DFT results

| compound | space group | system | theory | remark | result |
|---|---|---|---|---|---|
| triclinic Na23AgSi12O36 | P1, No. 1 | - | DFT-HSE06 | - | magnetic moment per atom 0.0 Bohr magnetons per atom |
| tetragonal TiNbMo (110) surface | I4mm, No. 107 | - | DFT-r2SCAN | - | surface energy σ 2.2 J/m^2 |
| orthorhombic KMg2BiTe | Pnnm, No. 58 | - | HSE06+D3 | - | mean atomic volume 31 Å³ per atom |
| orthorhombic SrCdAs2 | Pnma, No. 62 | - | r2SCAN+rVV10 | - | magnetic moment per atom 0.0 Bohr magnetons per atom |
| triclinic Fe2Cr3O12 | P-1, No. 2 | - | r2SCAN+U+rVV10 | - | bulk modulus B 48 GPa |
| trigonal CuGeAsTe | P-3m1, No. 164 | - | r2SCAN+rVV10 | - | magnetic moment per atom 0.0 Bohr magnetons per atom |
| tetragonal La5Al4Br4 | I4/mcm, No. 140 | - | r2SCAN+rVV10 | - | calculated density 5.39 g/cm³; energy above the convex hull of competing phases -1 meV/atom; E_coh 4.51 eV/atom; D(E_F) 0.48 per eV per atom |
| 4Hb-tantalum diselenide | - | - | r2SCAN+rVV10 | - | formation enthalpy -0.9 eV/atom |
| Na2Th3Ge3 | P63/mcm | (11-20) surface | r2SCAN+rVV10 | - | surface energy σ 1.0 J/m^2 |
| orthorhombic KCr2Te4 | Pmmn, No. 59 | - | r2SCAN+rVV10 | - | formation enthalpy -0.6 eV/atom |
| polarite (PdBi) | - | (111) surface plane | DFT-r2SCAN | - | surface energy σ 0.6 J/m^2 |
| Cu2NiSiS4 | Fmm2 | - | DFT-HSE06 | - | magnetic moment per atom 0.0 Bohr magnetons per atom |
| TaNi2Te3 | P21/m | - | DFT-PBEsol | - | calculated density 8.49 g/cm³; D(E_F) 0.41 per eV per atom |
| triclinic La4Ac2CuW2O13Cl5 | P-1, No. 2 | - | r2SCAN+rVV10 | - | calculated density 7.15 g/cm³; energy above the convex hull of competing phases 38 meV/atom; E_coh 6.43 eV/atom |
| FeCo2Rh9 | P-3m1 | - | DFT-r2SCAN | - | G 120 GPa; Young's modulus of elasticity 310 GPa |
| monoclinic MgFeSi2N4 | Pc, No. 7 | - | DFT-r2SCAN | - | calculated density 3.79 g/cm³; energy above the convex hull of competing phases 51 meV/atom; E_coh 5.39 eV/atom |
| η-phase (Nb3Ni2Si) | - | - | DFT-PBEsol | - | calculated density 8.27 g/cm³; energy above the convex hull of competing phases 50 meV/atom; D(E_F) 0.81 per eV per atom |
| monoclinic DyLuCu2O4 (001) surface | P2/m, No. 10 | - | band alignment (HSE06, as a correction to r2SCAN+rVV10) | 4f levels left out | lower of the HSE06 electron and hole injection barriers from GaAs 0.19 eV; hole barrier height Φ_h from GaAs (HSE06, most stable facet) 0.19 eV; HSE06 CBO vs. GaAs at the lowest-energy facet 2.19 eV |
| ScClF2 | Cmcm | - | HSE06+D3 | - | theoretical E_g^dir 5.93 eV; calculated density 2.64 g/cm³; energy above the convex hull of competing phases 45 meV/atom |
| Mg6Cu7 | R-3m | - | DFT-r2SCAN | - | calculated density 4.99 g/cm³; energy above the convex hull of competing phases 16 meV/atom; E_coh 2.98 eV/atom; D(E_F) 0.36 per eV per atom |
| monoclinic MgHf4Nb6Sn4C8 | P2/m, No. 10 | - | DFT-r2SCAN | - | bulk modulus B 139 GPa |
| orthorhombic CsLi2NbS4 | Ama2, No. 40 | - | DFT-r2SCAN | - | magnetic moment per atom 0.0 Bohr magnetons per atom |
| Zr2SnGeSbTe | P4mm | - | DFT-r2SCAN | - | G 65 GPa; Young's modulus of elasticity 159 GPa |
| monoclinic ScTa5O14 | C2, No. 5 | - | DFT-r2SCAN | - | mean atomic volume 12 Å³ per atom |